Simulation summary

We ran MS2 on In2GaAl3As4Sb2 in Cm (remark: doubtful: it includes the strain energy of another functional's geometry) and found that its energy of mixing from In3Al3As4Sb2 and Ga3Al3As4Sb2 in the Cm structure is 19.85 meV/atom.